Simulation summary

1. ScRh3B2 (P6/mmm): PBEsol density of states N(E) averaged over approximately EF ± 0.2 eV 0.436 states/eV per atom, Voigt–Reuss–Hill shear modulus 114.2 GPa, Hill-averaged Young's modulus 295.8 GPa, C11 404.9 GPa, C12 126.8 GPa, C13 190.4 GPa
2. MnFe2Si (Fm-3m), +1.2% shear strain between [110] and [001]: MS2 density of states N(E) averaged over approximately EF ± 0.2 eV 0.818 states/eV per atom, ⟨vF⟩ 1.599 10⁵ m/s, spin polarization near the Fermi level 99.93 %, maximum atom-resolved spin moment 2.332 μB
3. CdZnGa6 (P4/mmm): r2SCAN+D3(BJ) density of states N(E) averaged over approximately EF ± 0.2 eV 0.337 states/eV per atom
4. Sr2Cu3Ge (R-3m): vdW-DF-cx density of states N(E) averaged over approximately EF ± 0.2 eV 0.462 states/eV per atom